formula & system & theory & remark & vibrational frequency in the harmonic approximation [1/cm] \\
\hline
SiO$_{2}$(101) (α-cristobalite, 4.9 single silanols/nm²) & band of the torsion of OH bonded to Si (the 3rd highest in wavenumber of 3 such; one mode per cell) at the reacting site after the step O-Mo(NMe2)3* → O-MoH(NMe2)2* + MeN=CH2 (earlier: Mo(NMe2)4 binds at O-H and loses NMe2 as HNMe2), 1.6 nm² supercell & PBEsol & such values missed their lab check in r2SCAN+rVV10; the product may have lower forms & 517 \\
β-Si$_{3}$N$_{4}$(0001) covered with NH$_{2}$ (6.0 nm⁻²) and NH (6.0 nm⁻²) & band of the umbrella of CH3 bonded to N (one mode per cell) at the reacting site after the step N-Hf(NH2)(NEtMe)2* + NH3 → N-Hf(NH2)2(NEtMe)* + HNEtMe (earlier: Hf(NEtMe)4 binds at N-H and loses NEtMe as HNEtMe, then NH3 replaces the grafted group's NEtMe with NH2, releasing HNEtMe), 1.5 nm² supercell & PBEsol & such values missed their lab check in r2SCAN+rVV10; the product may have lower forms & 1373 \\